* an O vacancy with added 2 H near the interface of Al2O3 on Al0.25Ga0.75N(0001), 0.8 Å into the amorphous Al2O3 from interface 1, the Ga face, (0001), of Al0.25Ga0.75N against Al2O3: HSE06 (remark: one site in one model; the passivant doesn't stay bonded at the defect; its depth differs with its charge) net spin magnetic moment in charge state +4 0.00 μ_B
* dissociation of adsorbed AlH(CH3)2 into adsorbed AlH(CH3) and CH3 on the Al/Ni-terminated NiAl(110) surface bearing 2.4 cyclopentadienyl (Cp) per nm², 1.64 nm² cell: harmonic transition-state theory on RPBE//rev-vdW-DF2 (remark: the search may have missed a lower arrangement of the layer; any barrier to entering the layer is left out) log10 of the reactive sticking probability at 300 °C, assuming no blocking by the layer -6.8
* hafnium dioxide (space group P42/nmc, tetragonal), C at an interstitial site: HSE06 r_min(C–O), charge state q = -2 1.43 Å
* amorphous indium gallium zinc oxide with an atomic ratio of In:Ga:Zn = 3:1:1, O atom (bonded to 1 In, 1 Ga and 1 Zn; 3.82 Å from the defect) at interstitial H (charge +1; as a hydroxyl; nearest metals In at 2.3 Å, In at 2.6 Å, In at 2.7 Å, In at 2.9 Å and In at 3.3 Å): r2SCAN (remark: not checked against measurements; a learned potential made the glass; includes a lasting rearrangement of the glass; without the cell's charged background, about 0.2 eV higher per unit of positive charge; with the core hole its sign may differ) O 1s BE shift (initial state only) vs. mean O BE of the defect-free film -0.20 eV, initial-state O 1s core-level binding energy shift relative to the same atom in the defect-free structure -0.03 eV
* Ti2N (space group P42/mnm), I trapped at a vacancy of Ti: r2SCAN (remark: not checked against measurements; the lowest interstitial has a host atom off its site, which may take a high barrier to reach; in the undisturbed crystal it would dissolve less, bind to vacancies more strongly and perhaps move faster; the small cell strains the interstitial, raising its energy) common logarithm of the vacancy content per matrix atom that puts half of the I in I–vacancy complexes at 100 °C -74.0, common logarithm of the vacancy content per matrix atom that puts half of the I in I–vacancy complexes at 400 °C -41.2, common logarithm of the vacancy content per matrix atom that puts half of the I in I–vacancy complexes at 800 °C -26.1
* normal Si-O bond at the orthorhombic HfO2(100)/amorphous SiO2 interface, 0.6 Å into the amorphous SiO2 from interface 1, total charge 0, reaction: among the atoms of Si-O + H2O, a step that breaks Hf-O, Hf-O and O-H and forms Hf-O and O-H: RPBE (remark: one path at one site in one model; not checked against measurements) reaction energy 1.60 eV
* gaseous ZrF4(OMe2), name: (dimethyl ether)tetrafluorozirconium: G0W0@ωB97X-D3(BJ)//ωB97X-D3(BJ) (remark: not checked against measurements) IE of occupied level 7, numbered from the top with degenerate levels merged 15.4 eV, IE of occupied level 8, numbered from the top with degenerate levels merged 15.6 eV, IE of occupied level 9, numbered from the top with degenerate levels merged 15.7 eV, IE of occupied level 10, numbered from the top with degenerate levels merged 17.7 eV, IE of occupied level 11, numbered from the top with degenerate levels merged 17.9 eV, IE of occupied level 12, numbered from the top with degenerate levels merged 22.7 eV
* amorphous Ga-Zn-O with Ga:Zn = 1:2, Zn atom (bonded to 4 O at 1.89 to 2.12 Å), defect-free, quenched sample 7: LAK on r2SCAN geometries (remark: such values missed their lab check; a learned potential made the glass) ⁶⁷Zn quadrupolar coupling constant C_Q 21.4 MHz
* wolfram (space group Im-3m, cubic), ordered substitutional alloy with Mg occupying 1/16 of the W sites, neutral W15Mg cell of symmetry Pm-3m, in tension along [100], other stresses relaxed: r2SCAN transverse strain ε_[010] under an applied tensile strain of 1% -0.3 %, transverse strain ε_[010] under an applied tensile strain of 2.5% -0.7 %, transverse strain ε_[010] under an applied tensile strain of 5% -1.4 %, transverse strain ε_[010] under an applied tensile strain of 7.5% -2.1 %, transverse strain ε_[010] under an applied tensile strain of 10% -2.9 %, transverse strain ε_[010] under an applied tensile strain of 12.5% -3.7 %
* Mn in place of Al at the Σ = 7 (321) symmetric tilt grain boundary (tilt axis [-111]) in CsCl-type RuAl, substituting for Al 1.3 Å from the boundary plane, one solute atom per 1.00 nm²: r2SCAN (remark: not checked against measurements) segregation energy E_seg (zero: solute substituting in bulk RuAl, negative: bound) 0.06 eV
* adsorbed Co monomer on O-modified Cu(100) (¼ ML O): PBEsol (remark: not checked against measurements; the search for paths was incomplete; a saddle lies slightly off the traced path; the added element's arrangement is assumed) lowest hopping diffusion barrier 1.377 eV
* molybdenum (space group Im-3m, cubic), ordered substitutional alloy with S occupying 1/16 of the Mo sites, neutral Mo15S cell of symmetry P4mm, in tension along [100], other stresses relaxed: r2SCAN (remark: the cell distorts with no load, and only one orientation of that was followed) E_strain at tensile strain ε = 1% 1.4 meV per atom, E_strain at tensile strain ε = 2.5% 8.8 meV per atom, E_strain at tensile strain ε = 5% 33.5 meV per atom, E_strain at tensile strain ε = 7.5% 70.4 meV per atom, E_strain at tensile strain ε = 10% 114.7 meV per atom, E_strain at tensile strain ε = 12.5% 161.9 meV per atom
* Pb adatom on bare GaN(10-10): transition-state theory on PBEsol with r2SCAN+rVV10's prefactor (remark: the same calculation in r2SCAN+rVV10 missed its lab check on barriers; assumes that the spin changes freely along the path) rate constant k_hop(25 °C) per path, second easiest direction 1.3e-09 s⁻¹, rate constant k_hop(100 °C) per path, second easiest direction 2.3e-05 s⁻¹, rate constant k_hop(250 °C) per path, second easiest direction 1.7 s⁻¹, rate constant k_hop(400 °C) per path, second easiest direction 840 s⁻¹
* wurtzite Al0.67Sc0.33N with 8.33% Ca and 8.33% Ti on the cation sublattice, stress-free, one quasi-random Al24Sc16Ti4Ca4N48 cell, single domain: PBEsol (remark: not checked against measurements) C11 259 GPa, C12 152 GPa, C13 129 GPa, C33 130 GPa, C44 95 GPa
* aluminium oxide, aluminum recoil atom, corundum structure, bonded to 6 O, 190-atom cell at 0 K, kicked along [0.22 -0.47 0.25 1], 41° from pointing at a bonded neighbour, on a line that passes 0.7 Å from the Al atom 2.6 Å ahead, one trajectory after a recoil of 39.1 eV: PBEsol on r2SCAN geometries (remark: not checked against measurements) maximum potential energy along the trajectory relative to the perfect crystal 24.74 eV
* cubic Y2O3 (space group Ia-3), Ca on Y's site next to F on O's site, charge 0, on the Y site with 6 O at 2.28 Å, atom: O with 3 Y at 2.22 to 2.30 Å and 1 Ca at 2.35 Å, 2.3 Å from the defect: PBEsol ΔSCF on r2SCAN geometries (remark: such values missed their lab check) binding-energy shift of the O 1s photoemission peak from its position in the defect-free material -0.28 eV
* amorphous Ga-Zn-O with Ga:Zn = 1:5, O atom (neighbours Ga at 1.82 Å (which has 3 O), Ga at 1.86 Å (4 O), Zn at 1.96 Å (4 O); 3.21 Å from the defect) at an O vacancy holding one H (charge 0; as H on metal; the missing O was bonded to 1 Ga and 2 Zn; nearest metals Zn at 1.8 Å, Zn at 2.1 Å, Zn at 2.7 Å, Ga at 2.7 Å and Zn at 2.8 Å): r2SCAN (remark: not checked against measurements; a learned potential made the glass; this form is never the stable one in HSE06) A_iso(¹⁷O) -54.6 MHz, ¹⁷O hyperfine principal value (smallest in magnitude) -39.2 MHz, intermediate-magnitude principal value of the ¹⁷O hyperfine tensor -39.6 MHz, largest-magnitude principal value of the ¹⁷O hyperfine tensor -85.0 MHz
* 2×1 reconstructed (001) surface of 3C-SiC covered with H, reaction SiH3(g) + H* → SiH4(g) (abstraction by a radical) at a surface Si atom, 1.52 nm² cell: rev-vdW-DF2//r2SCAN+rVV10 (remark: r2SCAN+rVV10 missed its lab check on barriers; a barrierless path may exist) surface reaction barrier from the adsorbed reactant, E_act 0.13 eV, relative energy of the transition state (zero = separated reactants) -0.13 eV, activation energy of the reverse reaction starting from the adsorbed products 0.32 eV, overall barrier height, largest energy difference between any state and a later, higher one, counting desorption 0.14 eV
* reaction MoI* → Mo* + I* on Mo/Si-terminated tetragonal MoSi2(110): harmonic transition-state theory on rev-vdW-DF2 (remark: this method missed its lab check on barriers) log10 of the forward rate constant in s⁻¹ at 200 °C 5.2, log10 of the forward rate constant in s⁻¹ at 300 °C 6.5, log10 of the forward rate constant in s⁻¹ at 400 °C 7.4, lg(k_rev/s⁻¹) at 300 °C, site-normalised, unit coverages 11.5
* SiF3 adsorbate on the Si-terminated (011) surface of IrSi (axis setting b < a < c) precovered with 5.1 Cl atoms per nm², 1.57 nm² cell: rev-vdW-DF2 Bader charge on the adsorbate (net) 0.26 e, Δφ on adsorption 0.15 eV, upper end of the adsorbate's harmonic vibrational spectrum 880 cm-1
* NiCp2 adsorbed on Ni/Si-terminated NiSi(111) precovered with 3.9 I per nm², 1.54 nm² cell: r2SCAN+rVV10//rev-vdW-DF2 (remark: the same calculation in rev-vdW-DF2 missed its lab check on clean surfaces) adsorption energy, with more negative values meaning stronger binding -1.19 eV, change in adsorption energy relative to the clean surface (positive = weaker binding) 0.57 eV
* zinc-blende cadmium(II) telluride (space group F-43m, cubic), Ta atom occupying a Cd lattice site, net spin 0 μB at charge +3 and 1 μB at charge +2: r2SCAN mass-weighted displacement ΔQ between charge states +3 and +2 3.33 amu^½ Å, ΔR_max between charge states +3 and +2 0.08 Å
* wurtzite CdS (space group P63mc), vanadium (V, which isn't a vacancy) on Cd's site: r2SCAN+rVV10 with HSE06 band edges (remark: such peaks were too low in GaN; this method missed its lab check on levels) emission peak energy for radiative hole capture in charge state 0 1.55 eV
* CoSi (space group P213), free-standing 0.76 nm thick (111) film, 12 atomic layers, unlike faces with the top one Co-terminated and cut 0.71 Å above the next Si layer, with 3 Cl atoms/nm² adsorbed in an ordered layer on the top face: RPBE on rescaled r2SCAN geometries (remark: this method missed its lab check on elements' work functions) (Φ_top + Φ_bottom)/2 4.97 eV